Calculated properties

| Formula | Case | Method | Remark | (+2/+1) charge transition level above the VBM of amorphous InGaZnO$_4$ [eV] |
|---|---|---|---|---|
| oxygen-vacancy–sulfur complex near the amorphous SiO$_2$/amorphous InGaZnO$_4$ interface (model no. 2) | a-InGaZnO$_4$ side of interface 1, d = 6.6 Å | TASK | one site in one model; a metastable level in HSE06; the same calculation in HSE06 missed its lab check | 1.20 |